Simulation summary

crystal & space group & theory & density of states within about 0.4 eV of the Fermi level [states/eV per atom] \\
\hline
monoclinic CuSnBiTe$_3$ & #11 & DFT-LDA & 0.248 \\